Calculated properties

crystal  symmetry  theory  spectral width of the indefinite-permittivity range [eV]  avg. Im ε_inter for λ from 800 to 2500 nm
CaCu2ZnGa  Imm2  r²SCAN  0.00  40